unsupported 5-cation-layer HfO₂ (101) slab cleaved from the tetragonal P42/nmc phase, 1 adsorbed H₂O per face per 45 Å² surface unit cell, indices based on a 3.6 × 3.6 × 5.2 Å unit cell
functional: PBEsol on r2SCAN+rVV10 geometries
remark: the same calculation in r2SCAN+rVV10 missed its lab check
E_surf (mean of both faces, relative to the crystal and free H2O at 0 K): 0.6 J m⁻²
binding energy per adsorbed H₂O relative to the pristine film (negative for favorable binding): -1.725 eV

SiI₃CH₃ on the Mo/Si-terminated (110) surface of tetragonal MoSi₂
functional: rev-vdW-DF2
shortest bond between an Si atom of the adsorbate and an Si atom of the surface: 2.54 angstrom
d(I_ads–Mo_surf), shortest: 2.84 angstrom
intra-adsorbate C–H bond length: 1.10 angstrom
intra-adsorbate C–Si bond length: 1.91 angstrom
max. Si-I bond length (adsorbate): 2.73 angstrom

methylated amorphous SiO₂ as a model for SiOCH, with 2.8 Si–CH₃ nm⁻² and 1.4 OH nm⁻², reaction Ru(dmbd)(CO)3 → Ru(dmbd)(CO)2* + CO (Ru(dmbd)(CO)3 = tricarbonyl(2,3-dimethylbutadiene)ruthenium) at a full inhibitor layer of (dimethylamino)trimethylsilane (bound by SiMe3(NMe2) + H* → SiC3H9* + C2H7N; 0.7 per nm²), cell footprint 1.45 nm²
functional: rev-vdW-DF2//r2SCAN+rVV10
remark: not checked against measurements; from a constrained structure, not a true saddle; one patch of a glass that a learned potential made; the slab may have a lower form
apparent barrier (transition state vs. separated reactants): 1.43 eV
ΔE‡ (from the adsorbed state): 1.90 eV
transition-state energy difference between the inhibited and uninhibited surfaces (inhibited − uninhibited, each at its best site): 0.45 eV

gaseous RuOCl2⁺, doublet, cation of: dichlorooxoruthenium
functional: ωB97X-D3(BJ)
ZPE correction: 0.161 eV

bare TiN(100) surface, ordered monolayer of the phosphonic acid C6H7O3P (R-PO(OH)2 → RPO3H* + ½ H2, R = phenyl)
functional: BEEF-vdW on rev-vdW-DF2 geometries
remark: this kind of calculation missed its lab check
coverage Γ of lowest E per molecule (tested at 3.2, 3.74 and 4.48): 3.74 molecules/nm²

gas-phase ion-pair formation e⁻ + ZnMe(NCO) → ZnMe⁺ + NCO⁻ + e⁻
functional: B2GP-PLYP-D3(BJ)//ωB97X-D3(BJ)
remark: not checked against measurements
0 K thermochemical threshold energy: 8.35 eV

amorphous Al₂O₃ with 7.2 OH/nm², reaction O-H* + WF6 → O-WF5* + HF at a full inhibitor layer of acetic acid (bound by AcOH + OH* → C2H3O2* + H2O; 5.4 per nm²), less one molecule per cell,, cell footprint 1.11 nm²
functional: optB88-vdW//r2SCAN+rVV10
remark: not checked against measurements; one patch of a glass that a learned potential made; the reference layer relaxed to a lower form; the slab has a lower form
apparent barrier (transition state vs. separated reactants): 1.05 eV
ΔE‡ (from the adsorbed state): 1.71 eV
transition-state energy difference between the inhibited and uninhibited surfaces (inhibited − uninhibited, each at its best site): 1.68 eV
energy of the adsorbed products relative to the separated reactants: 0.57 eV
overall energy change of reaction from isolated reactants to isolated products: 0.28 eV

cubic Y₂O₃, Sb-for-Y substitution, Wyckoff 8a site with 6 O neighbours, mean distance 2.28 Å, chemical potentials set to the elemental phases
functional: rev-vdW-DF2 with HSE06 band edges
remark: not checked against measurements
formation energy with the Fermi level at midgap: 6.69 eV
favored charge state for the Fermi level at the gap center: 2 e

clean Mo(110) surface, reaction OctSH → C8H17S* + H* (by S-H scission; OctSH = 1-octanethiol), A = 1.54 nm², P = 10 Pa
functional: transition-state theory on r2SCAN+rVV10
remark: this method missed its lab check on sticking probabilities; an upper limit; no saddle was found
log10 of the reaction probability per impingement at T = 250 °C: 0.0

amorphous form of Ga₂O₃, O atom (neighbours Ga at 1.85 Å (which has 4 O), Ga at 1.87 Å (5 O), Ga at 1.90 Å (5 O)), sample 4, generated by quenching, no defect introduced, smeared by 1 eV, energy axis anchored to the peak position measured for ZnO
functional: LAK with a full core hole on r2SCAN geometries
remark: such values missed their lab check; a learned potential made the glass
onset energy of the oxygen K-edge NEXAFS spectrum at the 0.25 Mb level: 532.85 eV
center of mass of the O K-edge XAS spectrum between 528 and 548 eV: 539.34 eV
O K-edge XAS peak position (1st of 3 peaks): 534.3 eV
energy of the 2nd of 3 peaks in the O K-edge XANES: 539.0 eV
O K-edge absorption peak energy (3rd of 3 peaks): 541.6 eV

Cl on O's site in a stack of amorphous SiO2 between W(110) electrodes with 1.8 more O per nm², 2.2 Å from the electrode's outer plane at interface 1, at a site bonded to 1 Si + 2 W, 8.8×10¹³ per cm²
functional: HSE
remark: one site in one model; the defect moves or rebonds away from this site; only its sign was checked against measurements
change in electron barrier height, ΔΦB,n (positive = higher EWF): 0.16 eV

Ni migration along the Σ5 (210)[001] symmetric tilt grain boundary in fcc Ag
functional: GGA-PBEsol
remark: the same calculation in r2SCAN missed its lab check
substitutional nickel energy relative to the most stable nickel state there: 0.00 eV
E(Ni_Ag + V_Ag pair) − E(most stable Ni state there): 0.08 eV

the gas-phase protolysis TiCl4 + HN(CH3)2 → Ti(N(CH3)2)Cl3 + HCl
functional: PW6B95-D3(BJ)//ωB97X-D3(BJ)
remark: the same calculation in ωB97M-V missed its lab check on activation energies
enthalpic barrier at 298 K from infinitely separated reactants along the singlet reaction path: 48.1 kJ/mol

amorphous Nb₂O₅ network, one Ar atom, at one supercell's bottleneck, ringed by 7 Nb and 7 O atoms and centred 1.84 Å from the nearest atom of the empty host, with a closest Ar–O contact of 2.46 Å
functional: PBE0-D3(BJ) on r2SCAN+rVV10 geometries
remark: not checked against measurements; a learned potential made the glass; bonds of the glass change
ETS − E_gas for permeation (TS: highest point of the easiest path through the glass, gas: free-gas reference state): 2.32 eV
energy barrier for diffusion along the easiest path through the glass (highest point minus lowest-energy site): 1.97 eV

bare RuAl(110) surface, Mo atom (bonded to 2 O and 2 Cl, and to 2 Ru and Al of the surface) of intact adsorbed MoO2Cl2, coverage = 1.00/nm2
functional: r2SCAN on r2SCAN+rVV10 geometries
remark: partly dissociated, with a bond stretched by over 18%; at best metastable, as a reacted form is lower
initial-state Bader charge of Mo (no core hole): 1.77 e
net Bader charge of the core-ionized molybdenum atom, core-hole charge included: 1.35 e
screening electrons gained by the adsorbate with the core hole (Bader count, which overstates charge transfer): 1.18

CH2CHCHCH2 adsorbed on Ru(0001)
functional: rev-vdW-DF2
remark: this method missed its lab check on binding energies
Gibbs free energy change on adsorption (harmonic) at 200 °C and 10 Pa: -1.20 eV
Gibbs free energy change on adsorption (harmonic) at 300 °C and 10 Pa: -0.91 eV
Gibbs free energy change on adsorption (harmonic) at 400 °C and 10 Pa: -0.63 eV

O vacancy with added NH near the a-Al₂O₃/a-InGaZnO₄ interface, 0.4 angstroms inside the Al₂O₃ (amorphous) from interface 2
functional: r²SCAN
remark: one site in one model; includes a wider rearrangement of the stack; an unsure charge correction; a lower structure may be missing; not checked against measurements
binding energy with respect to the gas-phase NH radical (positive when bound) for a Fermi level in the middle of the amorphous InGaZnO₄ band gap: 2.25 eV
binding energy of NH relative to the free radical (Fermi energy at the a-InGaZnO₄ conduction-band minimum, positive if favourable): 3.76 eV

SiH2Cl2 adsorbed on Si-terminated IrSi(011) (axes b < a < c)
functional: optB88-vdW//rev-vdW-DF2
remark: the same calculation in rev-vdW-DF2 missed its lab check; some starts fell apart, so it may be short-lived
surface binding energy of the adsorbate, Eb (negative if bound): -0.49 eV
formation energy E_f with respect to gaseous HCl, SiH₄ and H₂: -2.13 eV

wurtzite GaN, interstitial Ni diffusion, path: the lowest for long-range travel within one plane, charge +2
functional: r²SCAN
remark: a rival form or path lies close; the supercell may bias an open shell's anisotropy; it may have changed its form; not checked against measurements
activation energy for migration under -2% biaxial strain in the (001) plane: 1.584 eV

β-Si₃N₄, Pt-for-Si substitution, charge +1, spin 1/2, about Cs symmetry, nucleus: Si with 4 N at 1.72 to 1.73 Å, 3.15 Å from the atom with the most spin, mean of 2 alike
functional: PBEsol on HSE06 geometries
remark: the isotropic part lacks core polarization
isotropic part of the ²⁹Si hyperfine tensor: -15.4 MHz
anisotropic ²⁹Si hyperfine constant b (A∥ = a + 2b): -1.32 MHz

conversion of singlet distorted octahedral [Zr(NH₃)(OH)₄(H₂O)] to singlet trigonal bipyramidal [Zr(NH₃)(OH)₄] in aqueous solution, balancing H2O in the liquid state
functional: r2SCAN-D4/SMD//B3LYP-D4 with no outer waters
remark: not checked against measurements
standard free energy change ΔG° at 25 °C: 7.5 kJ/mol

a-InGaZnO (In:Ga:Zn = 2:1:1), In atom (bonded to 4 O; to 5 O without the defect; 2.63 Å from the defect) at an O vacancy (charge 0; the missing O was bonded to 3 In and 1 Ga; nearest metals In at 1.8 Å, Ga at 1.9 Å, In at 2.6 Å, In at 3.4 Å and In at 3.6 Å)
functional: r²SCAN
remark: such values missed their lab check, which had only other elements; a learned potential made the glass
¹¹⁵In C_Q: 339 MHz
η (EFG): 0.89

loss of H⁺ from the C₃H₈NO₂S⁺ cation to give neutral C₃H₇NO₂S in water, ligand, in any protonation state: L-cysteinate
functional: PBE0-D3(BJ)/SMD//B3LYP-D4 with 12 explicit outer waters
remark: the method's mean absolute error on like measurements is 1.6 log units
acid dissociation exponent at 25 °C: 1.1

amorphous ZrO₂ network, one H2 molecule, at one supercell's bottleneck, ringed by 4 Zr and 4 O atoms and centred 1.55 Å from the nearest atom of the empty host, with a closest H–O contact of 1.33 Å
functional: r2SCAN on r2SCAN+rVV10 geometries
remark: not checked against measurements; a learned potential made the glass; for the intact gas, which may also react with the glass
ETS − E_gas for permeation (TS: highest point of the easiest path through the glass, gas: free-gas reference state): 1.77 eV
energy barrier for diffusion along the easiest path through the glass (highest point minus lowest-energy site): 1.60 eV

gaseous Ir(PH3), name: (phosphine)iridium
functional: ωB97X-D3(BJ)
Ir–P distance: 2.101 angstrom

clean NiSi(010) surface (indexed in Pnma with b as the shortest axis), surface Ni atom (bonded to H and 4 Si, and to Si of the adsorbate; 0.1 Å above the adsorbate-free surface's top heavy atom) beside reacted SiH2 (split into SiH (on Ni and Si) and H (on Ni)), coverage = 0.89/nm2
functional: r2SCAN ΔSCF on r2SCAN+rVV10 geometries
remark: its lab check passed, but had no case like this; the thin slab distorts; the surface is metastable, as it has a lower form; other products may be lower
nickel 2p3/2 core-electron binding energy shift (ΔCEBE) from the same level in the substrate: -0.23 eV
initial-state part of BE(Ni 2p3/2) − BE(substrate Ni 2p3/2): -0.31 eV
relaxation contribution to the Ni 2p3/2 chemical shift with respect to the substrate peak: 0.08 eV

Si nitride Si-N bond cleavage by HF₂⁻ (Si(NH₂)F₂-N(SiH₃)₂ cluster, aqueous phase), 1 M etchant, 3 more waters treated explicitly, associative channel
functional: r2SCAN-D4/SMD//B3LYP-D4
remark: this method missed its lab check
Gibbs energy of the third reaction intermediate (adduct) minus the summed Gibbs energies of the individual reactants at 25 °C: -47.7 kJ/mol
ΔG(TS4) vs. separated reactants (H transfer, 25 °C): -15.3 kJ/mol
G(INT4, adduct) − G(separated reactants) at 25 °C: -51.6 kJ/mol
G(TS5) − G(separated reactants) at 25 °C for the step with 2 H transfers: -27.0 kJ/mol
G(fifth intermediate, adduct) − G(separated reactants) at 25 °C: -46.4 kJ/mol
Gibbs free energy of TS6 (Si-N bond cleavage) relative to the separated reactants at 25 °C: -32.5 kJ/mol

pair of neutral Ag and Ta atoms in vacuum, most stable electronic state found, E = 0 for the dissociated atoms
functional: scalar-relativistic PBE0
remark: not checked against measurements
E_int at R = 0.4 Å: 7703.7 eV
E_int at R = 0.45 Å: 5322.8 eV
E_int at R = 0.5 Å: 3753.2 eV
E_int at R = 0.6 Å: 2015.7 eV
E_int at R = 0.7 Å: 1150.4 eV
E_int at R = 0.8 Å: 670.0 eV

Si(100)-(2×1), with one Cl on each dimer atom, etch step (*Si)2SiCl2 + Cl(g) → (*Si)SiCl3 + *Si• (Cl• breaking the Si-Si back bond; once the site has reacted with 1 Cl2), 1.18 nm² cell
functional: HSE06-D3(BJ)//r2SCAN+rVV10
remark: this method missed its lab check on barriers; includes the strain of a crowded layer; semilocal DFT tends to lower or remove radicals' barriers; the path was followed in a higher electronic state; the saddle may be that of another motion
ΔE‡ relative to the adsorbed state: 0.14 eV
energy barrier for the back reaction: 2.38 eV

cyclo-CCCCHCHCH adsorbed on Ir(111)
functional: rev-vdW-DF2
net QTAIM charge on the adsorbate: -0.43 e
adsorption-induced work function shift Δφ for a surface area of 1.03 nm² per adsorbate: -0.66 eV
upper end of the adsorbate's harmonic vibrational spectrum: 3094 cm-1

substitutional nitrogen impurity (N_O) in low-density (4.75 g cm⁻³) amorphous InGaZnO₄, O site originally coordinated by two Ga (1.86, 1.89 Å) and one In (2.23 Å), Fermi level at the CBM, referenced to ½N₂ and ½O₂
functional: DD-PBE0
remark: a learned potential made the glass; not checked against measurements, and a related check on crystals missed; a single hole may be bound too weakly; one site in one model
energy of formation for charge state 0: 4.72 eV

non-crystalline In-Ga oxide of metal composition In:Ga = 1:5, O atom (neighbours Ga at 1.88 Å (which has 4 O), Ga at 2.00 Å (4 O), Ga at 2.01 Å (4 O); 1.76 Å from the defect) at an O vacancy holding one H (charge 0; as H on metal; the missing O was bonded to 3 Ga; nearest metals Ga at 1.7 Å, Ga at 1.9 Å, Ga at 2.2 Å, In at 3.1 Å and Ga at 3.4 Å)
functional: r²SCAN
remark: a learned potential made the glass; this form is never the stable one in HSE06
s-projected atomic spin population (PAW sphere): 0.011 electrons
atomic p spin population (PAW sphere): 0.062 electrons